DFT results

## V<sub>4</sub>TiB<sub>6</sub> [Cmmm, orthorhombic]
phonons alone in r²SCAN, at 300 K results
electronic mean free path ℓ at T = 300 K calculated with r²SCAN: 16.1 nm